Computed values

Ru(CH2CHCHCH2) on O/Ru(10-15) at an O precoverage of 8.9 atoms/nm² (1.35 nm² cell) was studied in optB88-vdW//rev-vdW-DF2 (remark: the same calculation in rev-vdW-DF2 missed its lab check on clean surfaces; the layer rearranges into a higher form than its reference, and a lower one may exist; the search may have missed a lower arrangement of the layer; it binds differently on the clean surface), where its coverage-induced change in adsorption energy from the clean surface (positive if weaker) equals 1.23 eV.

Al(CH3)2Cl adsorbed at Al/Ni-terminated NiAl(110) with 3.0 nm⁻² of pre-adsorbed Me-amd (1.64 nm² cell, Me-amd: N,N'-dimethylacetamidinate) was studied in optB88-vdW//rev-vdW-DF2 (remark: the same calculation in rev-vdW-DF2 missed its lab check on clean surfaces; the clean surface's cell may differ in width; it binds differently on the clean surface), where its coverage-induced change in adsorption energy from the clean surface (positive if weaker) equals 0.58 eV.

the SiH2I2 adsorbate on the CoSi(100) slab with mixed Co–Si termination and a pre-existing adlayer of 4.3 PF3 units per nm² (1.17 nm² cell) was studied in RPBE//rev-vdW-DF2 (remark: the same calculation in rev-vdW-DF2 missed its lab check on clean surfaces; an adsorbate has partly split; an adsorbed state may be short-lived; it may split as it lands; it binds differently on the clean surface), where its coverage-induced change in adsorption energy from the clean surface (positive if weaker) equals 1.50 eV.

Cu(acac)2 adsorbed on Al-terminated θ-CuAl2(001) precovered with 2.7 CH3CH(CH2)CH3 per nm² (1.83 nm² cell, acac: acetylacetonate) was studied in optB88-vdW//rev-vdW-DF2 (remark: the same calculation in rev-vdW-DF2 missed its lab check on clean surfaces; the surface itself rearranges; the layer rearranges into a higher form than its reference, and a lower one may exist; it may split as it lands; the search may have missed a lower arrangement of the layer; the clean surface was searched harder than the layer), where its coverage-induced change in adsorption energy from the clean surface (positive if weaker) equals 0.05 eV.